First-principles data

formula  system  method  remark  core-level W 4f7/2 binding energy (from the Fermi level, calibrated to one measured line) [eV]  core-level W 4f7/2 binding-energy shift (relative to the substrate's own line) [eV]
bare W(110)  surface W atom (bonded to H and 10 W, and to Si of the adsorbate; level with the adsorbate-free surface's top heavy atom; one of 2 alike) beside reacted SiH2(NEt2)2 (split into C8H21N2Si (on W) and H (on W)), coverage 0.67 per nm²  PBEsol ΔSCF on r2SCAN+rVV10 geometries  its lab check passed, but had no case like this; other products may be lower  31.10  -0.29